Computed values

## ZrBa5N4F2 in Amm2, conduction-band electrons
HSE06 + spin-orbit coupling results
highest power factor over relaxation time (300 K): 3.2 ×10¹⁰ W/(m K² s)
highest power factor over relaxation time (600 K): 8.7 ×10¹⁰ W/(m K² s)
highest power factor over relaxation time (900 K): 15 ×10¹⁰ W/(m K² s)

## In4CdAs4S in R3m, conduction-band electrons
HSE06 + spin-orbit coupling results
highest power factor over relaxation time (300 K): 0.79 ×10¹⁰ W/(m K² s)
highest power factor over relaxation time (600 K): 2.2 ×10¹⁰ W/(m K² s)
highest power factor over relaxation time (900 K): 4.0 ×10¹⁰ W/(m K² s)

## ordered ZnTe0.75Se0.25 in P-43m, positive charge carriers (holes)
r²SCAN + spin-orbit coupling results
highest power factor over relaxation time (with a coefficient of at least 100 microvolt per K, 900 K): 35 ×10¹⁰ W/(m K² s)

## Li2ZnCl4 in Fd-3m, electrons
HSE06 + spin-orbit coupling results
highest power factor over relaxation time (300 K): 3.5 ×10¹⁰ W/(m K² s)
highest power factor over relaxation time (600 K): 12 ×10¹⁰ W/(m K² s)
highest power factor over relaxation time (900 K): 23 ×10¹⁰ W/(m K² s)